Simulation summary

Measurements on CdS (phase not stated) find a cohesive energy of 128 kcal/mol (atomization energy per formula unit). At the AFQMC level, zinc blende CdS (F-43m, no. 216) shows a cohesive energy of 2.862 eV/atom.